crystal, symmetry, system, theory, remark, result
"NiAl (CsCl prototype), Σ3 (111)[1-10] symmetric tilt GB, O interstitial", -, one impurity atom per 0.57 nm², DFT-r2SCAN, not checked against measurements, lowest segregation energy relative to an interstitial site in bulk NiAl (negative = favored) -1.41 eV
"clean Si(001)-2x1, one subsurface Sn just under the site", -, "reaction AsH3(g) → AsH2* + H* (dissociative adsorption) at the two atoms of one dimer (bare Si and bare Si), 2.36 nm² surface cell", transition-state theory on r2SCAN+rVV10, this method missed its lab check on barriers; the adsorbed state is at another site, log10 of the rate constant in s⁻¹ from the adsorbed state at 400 °C 8.3; log10 of the rate constant in s⁻¹ from the adsorbed state at 600 °C 9.3; log10 of the rate constant in s⁻¹ from the adsorbed state at 800 °C 9.9; log10 of the rate constant in s⁻¹ from the adsorbed state at 1000 °C 10.3
substitutional chlorine impurity (Cl_O) in amorphous Ga2O3, -, "site: O, original coordination: 3 Ga (1.83, 1.91, 1.92 Å), Fermi level: CBM, reference states: ½Cl2 and ½O2", HISS, a learned potential made the glass; not checked against measurements; one site in one model, ΔEf (charge +1) 3.79 eV
"GaN (wurtzite), Y content 16.7% of cation sites", -, "(0001) film, in-plane biaxial strain -1%, a single quasi-random Ga40Y8N48 configuration", r2SCAN+rVV10, the same calculation in HSE06 missed its lab check, theoretical bandgap energy (counting any defect levels) 2.36 eV
amorphous In-Ga-O with In:Ga = 1:1, -, "O atom (bonded to 2 In and 1 Ga; 2.41 Å from the defect) at an O vacancy holding one H (charge +1; as H on metal; the missing O was bonded to 3 In; nearest metals In at 2.0 Å, In at 2.1 Å, In at 2.5 Å, Ga at 3.2 Å and In at 3.5 Å)", LAK on r2SCAN geometries, such values missed their lab check; a learned potential made the glass, ¹⁷O quadrupole coupling C_Q (eQV_zz/h) 5.57 MHz
"O-O dimer formed by self-trapped holes (peroxide, defect charge +2) in a-InGaZnO4 at a reduced mass density of 5.53 g/cm³", -, "located within a few Å of an O atom contributing to the VBM, whose bonds were originally 1.89 and 1.91 Å to Zn and 2.13 Å to In, εF at the CBM, relative to the defect-free host", DD-PBE0, "a learned potential made the glass; not checked against measurements, and a related check on crystals missed; one site in one model", ΔEf (charge +2) 4.55 eV
titanium at the coincidence-lattice interface of copper (111) with the (0001) face of β-phase Si3N4, -, "area per solute 0.50 nm², supercell with 9:1 surface cells, rotation angle 0°, in-plane strains in Si3N4 of -0.3% and -0.3%", RPBE, "not checked against measurements; an idealized interface, with no sites tried inside the Si3N4", solute segregation energy to the lowest-energy site from a substitutional site in bulk Cu (negative if bound) -0.89 eV
surface reaction CH3CH2OH* + Cl* ⟶ CH3CH2O* + HCl* on the Co(0001) slab, -, -, rev-vdW-DF2, this method missed its lab check, activation barrier from reactants adsorbed at infinite separation 1.13 eV
the gas-phase reaction SiCl2(NH3) → SiCl2 + NH3, -, -, a collision-limit estimate on PBE0-D3(BJ), not checked against measurements, "log10(k∞,max/s⁻¹) at 200 °C 6.8; log10(k∞,max/s⁻¹) at 300 °C 8.6; log10(k∞,max/s⁻¹) at 400 °C 9.8"
"P21/c Hf0.5Zr0.5O2 with 12.5% of the cations replaced by Lu, charge-balanced by O vacancies at 3.12% site concentration", -, "fully relaxed, single Hf14Zr14Lu4O62 SQS", r2SCAN+rVV10, not checked against measurements, total energy relative to the ferroelectric orthorhombic phase (Pca21) -20.1 meV per formula unit
bond cleavage in Ta(CH3O)2(NH)* yielding Ta(CH3O)2N* + H* on ε-TaN(10-11) terminated by N atoms, -, -, RPBE//rev-vdW-DF2, -, barrier height from the adsorbed reactant to the transition state 1.01 eV
the gas-phase dissociation HfCl3(StBu)⁺ → HfCl3 + StBu⁺ (rearranged), -, -, ωB97M-V//ωB97X-D3(BJ), not checked against measurements, dissociation energy at 0 K 1.33 eV
monoclinic HfO2, P21/c, "boron in an interstitial position (B_i), spin-polarized, total moment 0 μB at charge state +3 and 1 μB at charge state +2, not the lowest-energy structure but a metastable one at charge state +3", DD-r2SCAN, "one charge is never the lowest (negative U); the host also self-traps holes; such barriers missed their lab check, and real ones can be far lower", "classical activation energy for hole capture at charge +2, from the CC diagram 0.97 eV"
Na-Hg-Pb compound Na2HgPb, Cmcm, "r2SCAN-optimized geometry, lattice parameters a > b > c", DFT-PBEsol, -, Sharvin conductance per unit area through the (001) plane 0.228 ×10¹⁵ S/m²; Sharvin conductance per unit area through the (100) plane 0.0779 ×10¹⁵ S/m²; Sharvin conductance per unit area through the (010) plane 0.222 ×10¹⁵ S/m²; Sharvin conductance per unit area through the (110) plane 0.186 ×10¹⁵ S/m²; Sharvin conductance per unit area through the (101) plane 0.201 ×10¹⁵ S/m²; Sharvin conductance per unit area through the (011) plane 0.212 ×10¹⁵ S/m²
gas-phase dissociative electron attachment e⁻ + AsH2Me → AsHMe + H⁻, -, -, CCSD(T)//ωB97X-D3(BJ), not checked against measurements, reaction threshold energy from thermochemistry at 0 K 2.36 eV
a-SiO2 with 4.1 surface OH sites per nm², -, "etch step (*O)2SiF2 + HF(g) + iPrOH(g) → (*O)SiF3 + *OH + CH3(CH(CH3)(OH))(g) (HF breaking the Si-O back bond, with iPrOH as the proton's relay; once the site has reacted with 1 HF), Si center, neighbors before reaction F (1.57 Å), F (1.58 Å), O (1.60 Å) and O (1.61 Å), scission of the 1.61 Å bond, 1.45 nm² cell", rev-vdW-DF2//r2SCAN+rVV10, "not checked against measurements; one patch of a glass that a learned potential made; one site of one small amorphous model; the surface is metastable, as it has a lower form", co-adsorption energy of the two reactant molecules (negative if bound) -1.48 eV; relative energy of the separated products (separated reactants = 0) -0.59 eV; reaction energy before product desorption (relative to isolated reactants) -1.27 eV; E_des of the gaseous product 0.67 eV
the reaction Mo(NH2)Br* + H* → Mo(NH2)* + HBr* on Mo/N-terminated β-Mo2N(001), -, -, rev-vdW-DF2, "this method missed its lab check; the program warned about an electronic state; the saddle is only one stage's, and another may be higher; DFT didn't follow the whole path", activation barrier from reactants adsorbed at infinite separation 2.66 eV
polar orthorhombic (Pca21) HfO2 with Co on 3.12% of the cation sites and compensating vacancies on 1.56% of the O sites, -, "stress-free, one quasi-random Hf31CoO63 cell, single domain, axis 1 the long one and 3 along the polarization as counted from fluorite", DFT-PBEsol, not checked against measurements, elastic modulus C11 367 GPa; elastic modulus C22 379 GPa; elastic modulus C33 380 GPa; elastic modulus C23 125 GPa; elastic modulus C13 113 GPa; elastic modulus C12 141 GPa
a-InGaZnO (In:Ga:Zn = 5:1:3), -, "O atom (bonded to 3 In; 3.06 Å from the defect) at interstitial H (charge +1; as a hydroxyl; nearest metals In at 2.5 Å, In at 2.5 Å, In at 3.0 Å, In at 3.0 Å and In at 3.0 Å)", LAK on r2SCAN geometries, such values missed their lab check; a learned potential made the glass, ¹⁷O quadrupole coupling C_Q (eQV_zz/h) 5.79 MHz
"dissociative (e,2e) reaction of gas-phase RuF(OH) leading to neutral Ru(OH) and the F⁺ ion", -, -, r2SCAN-D4//ωB97X-D3(BJ), not checked against measurements, reaction threshold energy from thermochemistry at 0 K 22.83 eV
alpha-Ti, -, substitutional tantalum dopant (Ta_Ti), DFT-r2SCAN, the same calculation in PBEsol missed its lab check, "P_min, lowest principal value of the elastic dipole tensor Pij (P > 0 for expansion) 0.3 eV; intermediate eigenvalue of the elastic dipole tensor (positive for lattice expansion) 0.3 eV; largest principal value of the elastic dipole tensor (positive for lattice expansion) 1.6 eV"
"aqueous cleavage of the Si-O bond of C8H24O4Si4 (SMILES C[Si]1(C)O[Si](C)(C)O[Si:1](C)(C)[O:2][Si](C)(C)O1, between its mapped atoms) by OH⁻", -, "associative pathway, 3 additional explicit waters, etchant concentration 1 mol/L", PBE0-D3(BJ)/SMD//B3LYP-D4, this method missed its lab check, "ΔGRC relative to isolated reactants (T = 25 °C) 35.2 kJ/mol; Gibbs free energy of the first transition state (Si-O bond formation) relative to the separated reactants at 25 °C 81.6 kJ/mol; ΔG(INT) vs. separated reactants (adduct, 25 °C) 74.1 kJ/mol; Gibbs free energy of TS2 (Si–O bond cleavage) relative to the separated reactants at 25 °C 94.8 kJ/mol; ΔGPC relative to isolated reactants (T = 25 °C) 15.8 kJ/mol"
loss of neutral OH from gas-phase Pt(OH)⁺ to give Pt⁺, -, -, ωB97M-V//ωB97X-D3(BJ), not checked against measurements, dissociation energy at 0 K 2.52 eV
reaction cyclo[CH(Si)CHCHCHCH]* → (Cp)* + Si* on Si-terminated IrSi(011) (axes b < a < c), -, -, harmonic transition-state theory on rev-vdW-DF2, this method missed its lab check on barriers, log10 k_fwd (s⁻¹) at 200 °C 8.8; log10 k_fwd (s⁻¹) at 300 °C 9.6; log10 k_fwd (s⁻¹) at 400 °C 10.2; base-10 logarithm of the per-site reverse rate constant in s⁻¹ at 300 °C and unit coverages 9.6